With r²SCAN, we obtain for anhydrous magnesium perchlorate (Mg(ClO4)2) (space group R-3) a density of 2.47 g/cm³, an energy above competing phases of 80 meV/atom and a cohesive energy of 2.99 eV/atom. Measurements on Mg(ClO4)2 (P21/c) find a density of 2.6 g/cm³ (given as specific gravity).
With r²SCAN, we obtain for Sb2 Sr1 Zn2 (space group P-3m1) a density of 5.63 g/cm³, a cohesive energy of 2.57 eV/atom and a states at Fermi level of 0.01 per eV per atom.
Calculations on F6 Fe2 V1 (space group P4_2/mnm) with r²SCAN yield a magnetic moment of 0.0 μB per atom.
With r2SCAN0, we obtain for F6 Na2 Th1 (space group P321) a volume of 13 Å³ per atom.